CsRb2Au3P2 in R-3m | SCAN | theoretical VBM–CBM gap: 1.4 eV
SrGaAlTe4 in P4/nbm, on the lattice of BaGaAlTe4 | DD-r2SCANH+SOC | theoretical VBM–CBM gap: 1.9 eV
tetragonal Pd-Cu-Zn-Al compound PdCuZnAl in P4mm, No. 99 | HSE | theoretical VBM–CBM gap: 0.0 eV
hexagonal Ta-Mo compound Ta₄Mo₃ in P6/mmm, No. 191 | AM05 | theoretical VBM–CBM gap: 0.0 eV
MgZnCd2STe3 in Pm | GGA-PBEsol | theoretical VBM–CBM gap: 0.5 eV
Rh2O3(II)-type Ga₂O₃, +2% uniaxial strain along [001] | HSE | theoretical VBM–CBM gap: 4.2 eV [expt.: unstrained Ga2O3 (C2/m): band gap 4.8 eV (approximate)]
tetragonal Au-Ag-Zn compound AuAg₂Zn in I4̄m2, No. 119, on the lattice of AuCu2Zn | HSEsol | theoretical VBM–CBM gap: 0.0 eV
triclinic AuAgBr₂Cl₂ in P1̄, No. 2 | HSE06+D3(BJ) | theoretical VBM–CBM gap: 1.6 eV
monoclinic platinum indium fluoride (Pt₂InF₈) in C2/m, No. 12, +3% biaxial strain in the (010) plane, other dimensions held | r2SCAN+SOC | theoretical VBM–CBM gap: 0.0 eV
Cd2SnO4 in Pbam, +3.6% shear strain between [001] and [010] | r²SCAN | theoretical VBM–CBM gap: 1.1 eV
trigonal Al₄Ga₂N₅P in P3m1, No. 156, +0.75% biaxial strain in the (11-20) plane | HSE | theoretical VBM–CBM gap: 0.0 eV
Zn2In in Cmcm | HSE | theoretical VBM–CBM gap: 0.0 eV
Nb2CuCS2 in P3m1 | PBEsol+DMFT | theoretical VBM–CBM gap: 0.0 eV
tetragonal Zn-Pt-Pd compound ZnPtPd₂ in P4/mmm, No. 123 | GGA-PBEsol | theoretical VBM–CBM gap: 0.0 eV
orthorhombic ordered Mg₀.₅Cd₀.₅Se₀.₅S₀.₅ in Pmm2, No. 25, -0.75% biaxial strain in the (001) plane | GGA-PBEsol | theoretical VBM–CBM gap: 0.7 eV
ε-FeSi in P2₁3, No. 198 | DFT-LDA (remark: doubtful: the gap is so narrow that the bands may be crossed or inverted) | theoretical VBM–CBM gap: 0.1 eV [expt.: band gap 0.06 eV (B20, approximate value)]
orthorhombic ordered Hf₁.₅Zr₀.₅N in Amm2, No. 38, on the lattice of ZrTi3N2 | HISS | theoretical VBM–CBM gap: 0.0 eV
CdGe2As2 in R-3m | HSE12s | theoretical VBM–CBM gap: 0.0 eV
tetragonal In₃P₂Sb in I4̄m2, No. 119, at 2 GPa | TASK | theoretical VBM–CBM gap: 1.0 eV
rhombohedral potassium yttrium indium bromide (KYIn₂Br₆) in R3, No. 146 | r²SCAN | theoretical VBM–CBM gap: 3.7 eV
tetragonal calcium iridium gallium silicide (Ca₂Ir₂GaSi) in P4mm, No. 99 | rev-vdW-DF2 | theoretical VBM–CBM gap: 0.0 eV
hexagonal gallium antimonide (Ga₂Sb) in P6₃/mmc, No. 194, +2.4% uniaxial strain along [0001] | HSE | theoretical VBM–CBM gap: 0.0 eV
tetragonal Al₄CN₂O in I4̄2m, No. 121, at 6 GPa | optB88-vdW | theoretical VBM–CBM gap: 2.1 eV
orthorhombic ordered AlAs₀.₂₅Sb₀.₇₅ in Amm2, No. 38, at 1 GPa | r²SCAN | theoretical VBM–CBM gap: 0.9 eV